| Compound | Space group | Functional | Result |
|---|---|---|---|
| LaMgSn2 intermetallic | #121 | r2SCAN | volumetric mass density 6.05 g/cc; energy above the convex hull of competing phases 11 meV/atom; cohesive energy per atom 3.67 eV per atom; electronic density of states at the Fermi level N(EF) 0.16 per eV per atom |
| ordered Cd0.2Zn0.8Te0.8Se0.2 | #44 | r2SCAN+rVV10 | volumetric mass density 5.69 g/cc; energy above the convex hull of competing phases 13 meV/atom; cohesive energy per atom 2.65 eV per atom |